Formula	Space group	Functional	Remark	Elastic constant C11 [GPa]	Elastic constant C12 [GPa]	Elastic constant C13 [GPa]	Elastic constant C33 [GPa]	Elastic constant C44 [GPa]
Rb2ScGaBr6	R-3	HSE06	doubtful: the cell is unstable against strain in DFT	22.22	16.69	10.99	19.45	-4.22
Au$_{3}$B$_{2}$	R$\bar{3}$c	PET-OMAD-S (machine-learned potential)	-	132.5	203.1	172.9	220.6	-423.5
ordered Mg$_{0.5}$Zn$_{0.5}$Se	R$\bar{3}$m	SevenNet-l3i5 (machine-learned potential)	-	99.85	65.04	43.34	115.5	9.39
BaAu$_{3}$Si	R3m	PET-MAD-S 1.6 (machine-learned potential)	doubtful: the cell is unstable against strain in DFT	108.8	88.05	49.73	89.15	-10.25